crystal  system  functional  remark  result
amorphous InGaZnO4 (cooled at 3 K/ps)  In atom (with a share of the trapped electrons; neighbours O at 2.17, 2.20 and 2.31 Å; nearest metal In at 3.01 Å; 1.66 Å from the defect) at an O vacancy (charge 0; the missing O was bonded to 3 In; nearest metals In at 1.7 Å, In at 2.1 Å, In at 2.4 Å, Ga at 2.9 Å and Ga at 3.5 Å)  DFT (r2SCAN)  such values missed their lab check, which had only other elements; a learned potential made the glass  C_Q(¹¹⁵In) -410 MHz; quadrupole asymmetry parameter η 0.38
amorphous phase of In-Ga-Zn-O with 3:1:1 cation stoichiometry  In atom (bonded to 5 O; 2.63 Å from the defect) at an O vacancy (charge +2; the missing O was bonded to 2 In and 1 Zn; nearest metals In at 2.6 Å, In at 2.6 Å, Zn at 2.9 Å, Ga at 3.1 Å and In at 3.5 Å)  HSE06 on r²SCAN geometries  such values missed their lab check, which had only other elements; a learned potential made the glass; includes a lasting rearrangement of the glass  C_Q(¹¹⁵In) 434 MHz
amorphous phase of In-Ga-Zn-O with 10:1:1 cation stoichiometry  In atom (bonded to 6 O; 3.98 Å from the defect) at interstitial H (charge -1; as a hydroxyl; nearest metals In at 2.6 Å, In at 2.6 Å, In at 2.8 Å, In at 2.9 Å and In at 3.0 Å)  LAK on r²SCAN geometries  such values missed their lab check, which had only other elements; a learned potential made the glass; it may ionize in a larger cell; metals trap two of the electrons, and in HSE06 such forms are almost never as stable as charge +1; includes a lasting rearrangement of the glass  C_Q(¹¹⁵In) -115 MHz
amorphous In2O3 (a-In2O3)  In atom (bonded to 6 O; 2.62 Å from the defect) at interstitial H (charge +1; as a hydroxyl; nearest metals In at 2.6 Å, In at 2.6 Å, In at 2.9 Å, In at 3.0 Å and In at 3.2 Å)  DFT (r2SCAN)  such values missed their lab check, which had only other elements; a learned potential made the glass  C_Q(¹¹⁵In) -217 MHz; quadrupole asymmetry parameter η 0.65
amorphous phase of In-Ga-Zn-O with 2:2:1 cation stoichiometry  In atom (bonded to 5 O; 3.98 Å from the defect) at interstitial H (charge -1; as H on metal; nearest metals Ga at 1.6 Å, In at 2.7 Å, Zn at 2.8 Å, In at 3.1 Å and Ga at 3.5 Å)  LAK on r²SCAN geometries  such values missed their lab check, which had only other elements; a learned potential made the glass; usually not the lowest form at this charge; includes a lasting rearrangement of the glass; the sign means little, as η is near 1  C_Q(¹¹⁵In) -151 MHz
amorphous InGaO_x (In/Ga = 3/1)  In atom (bonded to 5 O; to 4 O without the defect; 2.92 Å from the defect) at interstitial H (charge -1; as a hydroxyl; nearest metals In at 2.6 Å, In at 2.8 Å, In at 2.8 Å, In at 2.9 Å and Ga at 3.0 Å)  DFT (r2SCAN)  such values missed their lab check, which had only other elements; a learned potential made the glass; the structure isn't a minimum in HSE06; it may ionize in a larger cell; metals trap two of the electrons, and in HSE06 such forms are almost never as stable as charge +1; includes a lasting rearrangement of the glass  C_Q(¹¹⁵In) -384 MHz; quadrupole asymmetry parameter η 0.43
amorphous phase of In-Ga-Zn-O with 4:1:1 cation stoichiometry  In atom (neighbours O at 2.05, 2.07, 2.17, 2.23 and 2.29 Å; nearest metal Zn at 3.08 Å; 2.73 Å from the defect) at interstitial H (charge +1; as a hydroxyl; nearest metals Zn at 2.4 Å, In at 2.5 Å, In at 2.6 Å, In at 2.7 Å and In at 2.7 Å)  LAK on r²SCAN geometries  such values missed their lab check, which had only other elements; a learned potential made the glass  C_Q(¹¹⁵In) 317 MHz; quadrupole asymmetry parameter η 0.88
amorphous In-Ga-Zn oxide (In:Ga:Zn = 3:1:2)  In atom (bonded to 4 O and 1 H; to 5 O without the defect; 2.02 Å from the defect) at an O vacancy holding two H (charge 0; as two H on metals; the missing O was bonded to 4 In; nearest metals In at 1.9 Å, In at 2.2 Å, In at 2.4 Å, In at 2.4 Å and Ga at 3.4 Å)  LAK on r²SCAN geometries  such values missed their lab check, which had only other elements; a learned potential made the glass  C_Q(¹¹⁵In) 232 MHz
amorphous InGaO_x (In/Ga = 1/5)  In atom (bonded to 6 O; 3.86 Å from the defect) at interstitial H (charge -1; as a hydroxyl; nearest metals Ga at 2.5 Å, Ga at 2.5 Å, Ga at 2.7 Å, Ga at 3.0 Å and Ga at 3.1 Å)  LAK on r²SCAN geometries  such values missed their lab check, which had only other elements; a learned potential made the glass; metals trap two of the electrons, and in HSE06 such forms are almost never as stable as charge +1; includes a lasting rearrangement of the glass  C_Q(¹¹⁵In) 126 MHz
amorphous phase of In-Ga-Zn-O with 5:1:3 cation stoichiometry  In atom (bonded to 6 O; 3.95 Å from the defect) at an O vacancy holding two H (charge 0; as two H on metals; the missing O was bonded to 3 In and 1 Ga; nearest metals Ga at 1.9 Å, In at 2.3 Å, In at 2.3 Å, In at 2.4 Å and In at 3.5 Å)  DFT (r2SCAN)  such values missed their lab check, which had only other elements; a learned potential made the glass; the sign means little, as η is near 1  C_Q(¹¹⁵In) -132 MHz; quadrupole asymmetry parameter η 0.91
amorphous phase of In-Ga-Zn-O with 1:3:2 cation stoichiometry  In atom (bonded to 5 O; 3.63 Å from the defect) at interstitial H (charge -1; as H on metal; nearest metals Zn at 1.6 Å, Ga at 1.8 Å, Zn at 2.8 Å, Zn at 2.9 Å and Ga at 2.9 Å)  HSE06 on r²SCAN geometries  such values missed their lab check, which had only other elements; a learned potential made the glass; usually not the lowest form at this charge  C_Q(¹¹⁵In) -165 MHz
amorphous In-Ga-Zn oxide (In:Ga:Zn = 5:1:6)  In atom (bonded to 6 O; 3.32 Å from the defect) at interstitial H (charge -1; as H on metal; nearest metals In at 1.8 Å, Zn at 2.2 Å, Zn at 2.5 Å, Zn at 3.2 Å and In at 3.3 Å)  DFT (r2SCAN)  such values missed their lab check, which had only other elements; a learned potential made the glass; usually not the lowest form at this charge  C_Q(¹¹⁵In) 166 MHz; quadrupole asymmetry parameter η 0.82